Task: estimate the MS2 result for RuGe (P63/mmc) (started as NiAs type).
Answer: cell volume per atom 15.1 Å³ per atom